Simulation summary

crystal	system	theory	remark	isotropic value of the ⁶⁷Zn hyperfine A tensor [MHz]	⁶⁷Zn HFC tensor principal value of least magnitude [MHz]	⁶⁷Zn hyperfine coupling Ayy (intermediate-magnitude principal value) [MHz]	⁶⁷Zn hyperfine tensor eigenvalue of greatest magnitude [MHz]
amorphous InGaZnO4	Zn atom (neighbours O at 1.93, 1.99, 2.05 and 2.08 Å; H at 1.74 Å; nearest metal Zn at 3.09 Å; 1.74 Å from the defect) at an O vacancy holding two H (charge +1; as two H on metals; the missing O was bonded to 2 In, 1 Ga and 1 Zn; nearest metals In at 2.1 Å, Zn at 2.2 Å, Ga at 2.3 Å, In at 2.7 Å and Zn at 3.1 Å)	LAK on r²SCAN geometries	a learned potential made the glass; the structure isn't a minimum in HSE06; the isotropic part lacks core polarization; this form is never the stable one in HSE06	-53.4	-32.3	-57.3	-70.6